We ran transition-state theory on RPBE//r2SCAN+rVV10 on the reaction CoCp(CO)2 → Co(C5H5)(CO)* + CO* (dissociative adsorption) on clean (110) surface of Mo (slab model with a 1.12 nm² lateral cell) (remark: r2SCAN+rVV10 missed its lab check on barriers) and found that its log10 of the rate constant of crossing the barrier in s⁻¹ (from the adsorbed state, 100 °C) is 11.7 and its log10 of the rate constant of crossing the barrier in s⁻¹ (from the adsorbed state, 200 °C) is 12.0.
We ran a mean-field microkinetic model on r2SCAN+rVV10//rev-vdW-DF2 (worse than guessing on published processes) on thermal ALD of Ir on Ir(111) from IrCl(CO)3, then O3 (doses: 10 Pa for 2 s then 100 Pa for 10 s, with 5 s purges) (remark: this model missed its lab check; the model has no sink for the precursor's carbon, so any that stays limits growth; saturation is unsure, as dense layers rebuild the surface; no growth of Ir, with solid IrO2 favoured; that may be false, as this functional puts deposition too far uphill; a gap in growth may be false, as a full layer can jam in the model) and found that its net Ir growth per cycle (300 °C) is 0.00 atoms/nm².
When B on Si's site next to interstitial H in alpha-quartz SiO2 [P3221] (charge +1, spin 1/2, about C1 symmetry, nucleus: O with 2 Si at 1.60 to 1.64 Å, 2.63 Å from the atom with the most spin) is calculated with DD-PBE0 on HSE06 geometries (remark: HSE06, which gave the structure, may spread the hole too far), the isotropic ¹⁷O hyperfine coupling a is -10.4 MHz, the axial ¹⁷O hyperfine coupling b (A∥ = a + 2b) is -5.37 MHz, the quadrupole coupling eQVzz/h of ¹⁷O is -5.78 MHz and the net spin on the atom (in its Voronoi cell) is 0.027 electrons.
When the intermediate in the aqueous oxidation of the Ge-Si bond of Ge(SiH3)(OH)2-SiH3 (a cluster model of SiGe) by H2O2 with HCl (3 further explicit waters, etchant at 1 mol/L, its parts already together, multistep oxidation; at this point: with the bond broken and nothing in its place) is calculated with B3LYP-D4/C-PCM, the Ge-Si distance (bond to the leaving group) is 4.535 Å.
When the reaction MoCl5 → MoCl4* + Cl* at a full inhibitor layer of aniline (bound by aniline + OH* → C6H6N* + H2O; 2.7 per nm²) on amorphous TiO2 with 4.1 OH/nm² (1.46 nm² of surface per supercell) is calculated with HSE06-D3(BJ)//r2SCAN+rVV10 (remark: not checked against measurements; one patch of a glass that a learned potential made), the reaction energy (from the separated reactants to the adsorbed products) is -2.24 eV.
We ran r2SCAN+rVV10 on the reaction Si-C + HF → Si-F + H-C of one molecule with one Si-C bond in SiCO glass without hydrogen (carbon content 9 at.%, represented by Si42C10O64) (for cleavage of one typical Si–C bond of length 1.89 Å, Si center bound to 2 O and 2 C, departing C bound to 4 Si, angles at C of 84°, 103° and 112° to the bond) (remark: the glass is a bond-switching model) and found that its zero-point correction to the energy of the molecule beside the bond before it reacts (relative to the free gas and the empty glass) is 0.09 eV, its zero-point correction to the transition-state energy (relative to the free gas and the empty glass) is -0.02 eV and its zero-point correction to the reaction energy (from the free gas and the empty glass) is 0.12 eV.
When monoclinic (P21/c) HfO2 with Lu on 3.12% of the cation sites and Ta on 3.12% of the cation sites (stress-free, one quasi-random Hf30LuTaO64 cell) is calculated with PBEsol (remark: not checked against measurements), the energy relative to the polar Pca21 phase is -59.0 meV per formula unit.
When gaseous AsH2I (name: iodoarsine) is calculated with r2SCAN-D4//ωB97X-D3(BJ) (remark: not checked against measurements; the ion may have a lower form), the adiabatic ionization energy is 9.19 eV.
We ran transition-state theory on ωB97M-V//r2SCAN+rVV10 on the etch step (*Si)2(*SiH)GeF + HF(g) + H2O(g) → (*Si)(*SiH)GeF2 + *SiH + H2O(g) (HF breaking the Ge-Si back bond, with H2O as the proton's relay) on H-terminated Si0.5Ge0.5(100)-(2×1) surface with one H per dimer atom (Ge site, starting bonds (Å): F 1.76, Si 2.40, Si 2.41, Si 2.45, cell 1.22 nm²) (remark: r2SCAN+rVV10 missed its lab check on barriers; one random arrangement of the alloy; other bonds change too) and found that its log10 of the rate constant of crossing the barrier in s⁻¹ (from the adsorbed state, 25 °C) is -21.5, its log10 of the rate constant of crossing the barrier in s⁻¹ (from the adsorbed state, 250 °C) is -7.3 and its log10 of the rate constant of crossing the barrier in s⁻¹ (from the adsorbed state, 600 °C) is 0.3.
When hydrogen interstitial in low-density a-InGaZnO4 with a density of 4.75 g cm⁻³ (averaged over samples) is calculated with DD-PBE0 + transition-state theory with r2SCAN prefactors (remark: a learned potential made the glass; the activation energy is too high, to judge by measurements), the activation energy of the defect's diffusivity (charge +1, 100 to 400 °C) is 1.54 eV.
We ran transition-state theory on rev-vdW-DF2//r2SCAN+rVV10 (no better than guessing on published processes) on the initial uptake of bis(ethylcyclopentadienyl)ruthenium after the inhibitor hexamethyldisilazane (100 Pa; a full layer wherever it stays) on bare Ru(0001) surface versus a methylated amorphous SiO2 surface used to model SiOCH, with 2.8 Si-CH3 and 1.4 OH per nm² (P_prec = 10 Pa) (remark: this method missed its lab check on sticking probabilities; first steps on ideal surfaces, not a film's selectivity; one patch of a glass that a learned potential made; the slab may have a lower form; this approach missed its lab check on selectivity; uptake on Ru(0001) is rough) and found that its log10 of the uptake rate on Ru(0001) over that on SiOCH (150 °C) is 21.5, its log10 of the uptake rate on Ru(0001) over that on SiOCH (250 °C) is 16.2 and its log10 of the uptake rate on Ru(0001) over that on SiOCH (350 °C) is 12.8.
When the reaction SiH3CH3(g) → SiH2CH3* + H* (dissociative adsorption) at the two atoms of one dimer (bare Si and bare Si) on clean Si(001)-2×1 with a single C atom immediately beneath the site (slab model with a 2.36 nm² lateral cell) is calculated with transition-state theory on r2SCAN+rVV10 (remark: this method missed its lab check on barriers), the log10 of the rate of crossing the barrier in s⁻¹ (from the gas at 1 Torr, per free site, 400 °C) is 3.4, the log10 of the rate of crossing the barrier in s⁻¹ (from the gas at 1 Torr, per free site, 600 °C) is 3.1, the log10 of the rate of crossing the barrier in s⁻¹ (from the gas at 1 Torr, per free site, 800 °C) is 2.9, the log10 of the rate of crossing the barrier in s⁻¹ (from the gas at 1 Torr, per free site, 1000 °C) is 2.8, the log10 of the rate constant of crossing the barrier in s⁻¹ (from the adsorbed state, 400 °C) is 9.8 and the log10 of the rate constant of crossing the barrier in s⁻¹ (from the adsorbed state, 600 °C) is 10.3.
When the nitrogen-on-oxygen substitutional defect in amorphous indium-gallium-zinc oxide (In:Ga:Zn molar ratio of 5:1:3) (threefold O site in the pristine host, with Ga at 1.85 Å and Zn at 1.94 and 1.95 Å) is calculated with r2SCAN (remark: a learned potential made the glass; not checked against measurements, and a related check on crystals missed; one site in one model), the reaction energy of filling the O vacancy (negative if favourable) (from ½N2, charge 0 when empty and -1 when filled, Fermi level at the conduction band minimum) is -0.36 eV and the reaction energy of filling the O vacancy (negative if favourable) (from ½N2, charge +2 when empty and -1 when filled, Fermi level at the conduction band minimum) is 0.16 eV.
We ran r2SCAN+rVV10 on Gd,Ge-codoped polar orthorhombic (Pca2_1) Hf0.5Zr0.5O2 with Gd on 6.25% and Ge on 3.12% of the cation sites and compensating vacancies on 1.56% of the O sites (no applied stress, one quasirandom Zr15Hf14Gd2GeO63 supercell, single-domain homogeneous reversal, Pbcm-mediated, O crossing from one side of the cation planes to the other) (remark: 4f levels left out) and found that its volume per cation site (at the transition state) is 33.11 Å³ and its calculated band gap (at the transition state) is 3.91 eV.
When LaScO3 in its perovskite form (epitaxial (110) film, in-plane biaxial strain of +2%, orthorhombic Pnma, pseudocubic a ≤ b, monodomain, 0 K, strain held fixed) is calculated with r2SCAN+rVV10 with PBEsol's Born charges and ε∞ (remark: not checked against measurements), the mean static permittivity is 31.4, the static permittivity normal to the film is 31.1, the static permittivity along a is 30.1, the static permittivity along b is 30.1 and the static permittivity along c is 34.1.
We ran PBEsol ΔSCF on r2SCAN+rVV10 geometries on a Cl atom (bonded to Ta; Cl-Ta 2.25 Å; one of 2 alike) of intact adsorbed TaCl5 on bare Si(100) in the p(2×2) buckled-dimer reconstruction (surface concentration Γ = 0.85 nm⁻²) (remark: its lab check passed, but had no case like this; partly dissociated, with a bond stretched by over 18%; at best metastable, as a reacted form is lower; less sure, as electrons probably drifted into a level that the hole pulls down) and found that its core-level Cl 2p3/2 binding energy (from the vacuum level of the adsorbate-free surface, calibrated to one measured line) is 204.56 eV.
We ran rev-vdW-DF2//r2SCAN+rVV10 on the reaction Zr* + WF6(g) → [1 W in Zr's place, with 2 F adsorbed]* + ZrF4(g) at a top Zr atom (originally bonded to 6 O) on bare monoclinic ZrO2(-111) (1.33 nm² cell) (remark: not checked against measurements) and found that its reaction energy of the conversion is -1.61 eV.
When a Si atom (bonded to 2 H and 2 N, and to 2 Ni of the surface) of intact adsorbed SiH2(NMe2)2 on bare NiAl(110) (coverage 1.08 per nm²) is calculated with PBEsol ΔSCF on r2SCAN+rVV10 geometries (remark: its lab check passed, but had no case like this), the core-level Si 2p3/2 binding energy (from the Fermi level, calibrated to one measured line) is 100.94 eV.
When a metal with a share of the trapped electrons at an O vacancy holding one H (charge -1; with two electrons trapped on metals) in amorphous multicomponent oxide with In, Ga and Zn cations in a mole ratio of 10:1:1 is calculated with LAK ΔSCF on r2SCAN geometries (remark: not checked against measurements; a learned potential made the glass; without the cell's charged background, about 0.2 eV higher per unit of positive charge; most sites may ionize in a larger cell; some sites include a lasting rearrangement of the glass; most sites are probably less stable than at charge +1), the core-level In 3d binding-energy shift (relative to its element's mean in the defect-free film, mean over 11 sites where that is In) is -0.45 eV, the core-level In 3d binding-energy shift (relative to its element's mean in the defect-free film, lowest of 11 sites where that is In) is -1.10 eV, the core-level In 3d binding-energy shift (relative to its element's mean in the defect-free film, highest of 11 sites where that is In) is -0.06 eV, the core-level In 3d binding-energy shift (relative to its element's mean in the defect-free film, mean over the 3 sites where it's bonded to 3 O) is -0.49 eV and the core-level In 3d binding-energy shift (relative to its element's mean in the defect-free film, mean over the 6 sites where it's bonded to 4 O) is -0.51 eV.
We ran RPBE//rev-vdW-DF2 on the Si3H8* + I* -> SiH3SiH2SiH2* + HI* step on the Si-terminated tetragonal MoSi2(112) slab (remark: not checked against measurements) and found that its reaction energy (each species adsorbed separately) is 0.68 eV.
We ran PBEsol on the 180° domain boundary on (31-40) in wurtzite AlN (IDB* inversion domain boundary, kinks every 3½ unit cells, wall step by motion of these kinks, biaxial strain of +3% normal to the c axis) (remark: not checked against measurements) and found that its wall energy is 237.4 mJ/m², its barrier for the whole wall to move one step is 94.5 mJ/m² and its change in polarization across the wall is 237.9 μC/cm².
We ran PBEsol on P-doped wurtzite Al0.75Sc0.25N (8.33% anion substitution) (zero external stress, random alloy modelled by one Al36Sc12P4N44 SQS) (remark: the same calculation in r2SCAN+rVV10 missed its lab check) and found that its electromechanical coupling kt² is 15.4 %.
We ran HSE06 on the germanium-vacancy pair (Ge_Si–v_N) in beta-Si3N4 (charge -2, spin 1/2, on the N site with 3 Si at a mean 1.74 Å, about Cs symmetry, nucleus: N with 3 Si at 1.71 to 1.78 Å, 3.78 Å from the atom with the most spin, mean of 2 alike) and found that its isotropic ¹⁴N hyperfine coupling a is 13.9 MHz, its axial ¹⁴N hyperfine coupling b (A∥ = a + 2b) is 1.47 MHz, its quadrupole coupling eQVzz/h of ¹⁴N is -2.22 MHz, its field-gradient asymmetry η is 0.18, its net spin on the atom (in its Voronoi cell) is 0.036 electrons and its net s spin on the atom (in its PAW sphere) is 0.005 electrons.
When CaTiO3 in its perovskite form ((001) film at +3% biaxial strain, space group Pmn21, pseudocubic axes a ≤ b, single domain at 0 K and fixed strain) is calculated with r2SCAN+rVV10 with PBEsol's Born charges and ε∞ (remark: this method missed its lab check; the cell is polar, so this may be a frozen ferroelectric's response; r2SCAN+rVV10 overestimates undoped CaTiO3's permittivity), the permittivity between fields of ±1 MV/cm (normal to the film) is 56.3, the polarization induced by 1 MV/cm (normal to the film) is 4.90 μC/cm² and the energy density stored at 1 MV/cm (normal to the film) is 2.42 J/cm³.